When a surface Rh atom (bonded to 9 Rh, and to C of the adsorbate; level with the adsorbate-free surface's top heavy atom; one of 6 alike) beside the adsorbed product of the step AlMe2* → AlMe* + Me* (earlier: AlMe3 monomer dissociates at its bond to Me) on bare Rh(111) slab (adsorption density 1.01 nm⁻²) is calculated with r²SCAN on r²SCAN+rVV10 geometries (remark: the product may have lower forms), the Rh Bader charge (ground state) is 0.04 e, the Rh Bader charge (core-hole state, incl. hole charge) is -0.07 e and the range (max − min) of Rh 3d5/2 shifts over like atoms in the initial-state approximation is 0.07 eV.